Simulation summary

crystal  symmetry  method  result
ZnMgGeSe4  No. 82  r2SCAN+D3(BJ)-ATM  one-third of the trace of the high-frequency dielectric tensor 5.696; mean long-wavelength refractive index 2.386; linear birefringence (e-ray index minus o-ray index) 0.059
In3CuP2Te2  No. 115  PET-MAD-S 1.6 (machine-learned potential)  second-order elastic constant C44 34.26 GPa; Poisson's ratio (Voigt–Reuss–Hill average) 0.308; longitudinal sound velocity vl (polycrystalline) 4.040 km s⁻¹; polycrystalline shear wave velocity 2.128 km s⁻¹; Debye temperature (elastic) 233.7 K